Computed values

- gaseous InBr3(thf)⁺, doublet, cation of: tribromo(tetrahydrofuran)indium: ωB97X-D3(BJ) energy of zero-point vibrations 3.325 eV
- polar orthorhombic Hf0.5Zr0.5O2 with Ti substituting for 6.25% of the cations, (111) film with εxx = εyy = +2% in the film plane, one Hf15Zr15Ti2O64 SQS supercell, homogeneous reversal via space group Pbcm, O atoms traversing the cation planes: r2SCAN+rVV10 mean anion–cation relative displacement 0.771 angstrom, effective anion charge averaged over the switching path -2.04 e
- Nb in Im-3m, Ag on Nb's site at the 1/2⟨111⟩ screw dislocation, Burgers vector 1/2⟨111⟩, line along ⟨111⟩, one defect per 8.5 Å of line: r2SCAN on PBEsol geometries (remark: this method missed its lab check in other metals; only the best place tried, as it's hardly bound or is repelled) binding energy to the dislocation (positive = attractive) -0.08 eV
- amorphous oxide with a metal composition of In:Ga:Zn = 1:1:4, Ga atom (bonded to 4 O; 3.12 Å from the defect) at interstitial H (charge +1; as a hydroxyl; nearest metals Ga at 2.4 Å, Zn at 2.6 Å, In at 2.6 Å, Ga at 3.1 Å and Ga at 3.5 Å): r2SCAN meta-GGA (remark: not checked against measurements; a learned potential made the glass; without the cell's charged background, about 0.2 eV higher per unit of positive charge; with the core hole its sign may differ) initial-state gallium 1s core-electron binding energy minus its mean value in the film without defects -0.40 eV, Ga 1s BE shift (initial state only, same atom, defective minus pristine) 0.12 eV